1. YFeB in P4/nmm, No. 129, pressurized to 4 GPa: r²SCAN+SOC theoretical band-gap energy 0.00 eV
2. Ti3Fe4In in P4/mmm: SevenNet-l3i5 (machine-learned potential) incompressibility 192 GPa
3. Ag5BiO5 in C2/m, +1.6% biaxial strain in the (001) plane, other dimensions held: r²SCAN DOS near EF (about ±0.4 eV) 0.351 states/eV per atom, ΔE vs. the undeformed cell 4.259 meV/atom, mean biaxial stress (tension positive) 3.089 GPa
4. InVO4 in Cmcm, No. 63: HSE longest In bond length in the first coordination shell 2.184 Å
5. La5Ge4 in C2/m: HSE theoretical band-gap energy 0.00 eV
6. CaLaY2Te4 in P2/m, No. 10, uniaxial ε_[001] = +1.6%, ε⊥ = 0: GGA-PBEsol DOS near EF (about ±0.2 eV) 0.534 states/eV per atom, ΔE vs. the undeformed cell 2.202 meV/atom, σ (uniaxial, tension positive) 1.436 GPa
7. LaIrCu in Imma, No. 74: MS-PBEl (remark: doubtful: it includes the strain energy of another functional's geometry) ΔHf -0.44 eV/atom
8. Pt2NiAgCo8 in P2/m, No. 10, uniaxial strain ∥ [010]: -2%: HISS net spin moment 1.47 μ_B/atom
9. AsSb in C2/m, No. 12: r²SCAN+D3(BJ) minimum distance from Sb to any other atom 2.710 Å
10. Ti4MoSi3 in Cmmm, No. 65: PET-OMAD-S (machine-learned potential) (remark: without LO-TO splitting) highest phonon wavenumber at q = 0 (without LO–TO splitting) 371 1/cm
11. B8 MgTe, (0001) plane strained biaxially by +4.5%, remaining dimensions unchanged: TPSS electron effective mass 0.29 m0
12. Ni2Au3CuSn6 in P-31m, No. 162, biaxially strained by +1% in the (0001) plane: HLE17 (remark: doubtful: the average over energy may be far from the value at the Fermi level itself, and can even change the other way) DOS near EF (about ±0.4 eV) 0.421 states/eV per atom
13. Co2Pt4AuCu in P4mm, No. 99: GGA-PBEsol lattice constant a 2.717 Å, unit-cell edge length c 14.96 Å, crystallographic density Dx 17.42 g/cm^3, average nearest-neighbor distance ⟨dNN⟩ 2.614 Å, shortest bond length from Au to its first coordination sphere 2.717 Å, longest Au bond length in the first coordination shell 2.895 Å
14. CsKTeF6 in P312, No. 149: HSE06+BSE Eb (lowest direct exciton) 2.188 eV, energy of the first bright exciton 3.225 eV, strong-absorption edge at α = 10 × 10⁴ cm⁻¹ 3.161 eV, optical reflectivity at a wavelength of 589 nm 5.449 %, real refractive index (589 nm) 1.609
15. CaV2O6 in P-31m: LAK (remark: doubtful: it includes the strain energy of another functional's geometry) ΔHf -2.80 eV/atom [experiment: CaV2O6 (C2/m): formation enthalpy = -2329.3 kJ/mol, or -2.6824 eV/atom (single crystal, 298 K)]
16. Rh3ReAs4 in Pm, No. 6, (001) plane strained biaxially by +2%, remaining dimensions unchanged: PET-OMAD-S (machine-learned potential) ΔE vs. the undeformed cell 14.81 meV/atom, mean biaxial stress (tension positive) 7.367 GPa
17. Mg3Al2SiO8 in Cm, No. 8: r²SCAN directional harmonic mean hole mass ⟨1/mh*⟩⁻¹ 3.453 m0
18. Ga5P2AsSb2 in I-4m2, No. 119: WC theoretical minimum vertical band gap 0.181 eV
19. La6IrO12 in R-3, +3% biaxial strain in the (0001) plane: r²SCAN (remark: doubtful: two programs disagree under PBEsol) 50th-percentile optical transition energy 6.816 eV
20. Al3GaNPAs2 in Cm: r²SCAN cell volume per atom 18.5 Å³ per atom
21. KTlO in C2/m, No. 12, uniaxial strain ∥ [010]: -1.2%: TASK directional harmonic mean hole mass ⟨1/mh*⟩⁻¹ 1.762 m0
22. Br in Fmmm: HSE06+D3 crystallographic density Dx 3.324 g/cm^3, average nearest-neighbor distance ⟨dNN⟩ 2.285 Å, lattice constant a 4.400 Å, unit-cell parameter b 7.384 Å, unit-cell edge length c 9.826 Å, d_avg (Br site to first-shell neighbours) 2.285 Å [experiment: Br2 (solid, Cmce): density = 4.05 g/cm³ (solid)]
23. Sc3TaCo4 in P4/mmm, No. 123: r²SCAN lattice constant a 3.074 Å, unit-cell edge length c 12.59 Å, crystallographic density Dx 7.703 g/cm^3, average nearest-neighbor distance ⟨dNN⟩ 2.633 Å
24. CaSeO4 in I41/a, on the lattice of CaMoO4: GGA-PBEsol theoretical minimum vertical band gap 3.439 eV